Computed values

Calculations on BaTi6O12 (No. 148) with r2SCAN yield a volume of 12 Å³ per atom.
With r2SCAN, we obtain for Ti4W5Re3Au3 (I4mm) a volume of 16 Å³ per atom.